Task: estimate the rMS-RPBEl result for PdNiSi (P4/nmm, #129).
Answer: E_f -0.68 eV/atom